[r2SCAN meta-GGA] NiPt2W (P4/mmm, No. 123): density of states within about 0.4 eV of the Fermi level = 0.961 states/eV per atom, spin polarisation near the Fermi level = 26.46 %, highest zone-centre vibration of the computed cell = 205.0 cm⁻¹, largest spin moment on one atom = 0.987 μB
[HSE06 hybrid DFT] SnInSb (P3m1, No. 156): density of states within about 0.4 eV of the Fermi level = 0.320 states/eV per atom
[MS-B86bl] Al2In2Sc3Zr (I4mm, No. 107): density of states within about 0.4 eV of the Fermi level = 0.795 states/eV per atom, energy of mixing from Zr2InAl and Sc2InAl in the P4/mmm structure = 14.18 meV/atom
[DFT (PBEsol)] Ti2V4CN5 (P3m1): density of states within about 0.4 eV of the Fermi level = 0.504 states/eV per atom, spin polarisation near the Fermi level = 1.73 %, largest spin moment on one atom = 0.400 μB
[optB88-vdW] ZrTiW4Mo6 (C2/m), on the lattice of ZrTiV4Mo6: density of states within about 0.4 eV of the Fermi level = 0.601 states/eV per atom
[DFT-LDA] Ga2ZrLuLa (F222, No. 22): density of states within about 0.4 eV of the Fermi level = 1.074 states/eV per atom
[HSE06 hybrid DFT] PbAg3Ba (Fmm2, No. 42): density of states within about 0.4 eV of the Fermi level = 0.374 states/eV per atom
[WC] Ti2SiGe (Pm, No. 6): density of states within about 0.4 eV of the Fermi level = 0.497 states/eV per atom